Computed values

According to DFT-PBEsol, orthorhombic Hf1 O8 Si1 Sn2 [Pmmm, #47] (under biaxial strain of -2% in the (001) plane) has a hole mass (harmonic mean over directions) of 2.029 m_e, an energy relative to the unstrained cell of 18.69 meV/atom and a mean in-plane stress, positive in tension of -13.45 GPa.
At the DFT-r2SCAN level, orthorhombic Cd1 Hg1 Te3 Zn1 [Imm2, #44] shows a hole mass (harmonic mean over directions) of 0.134 m_e.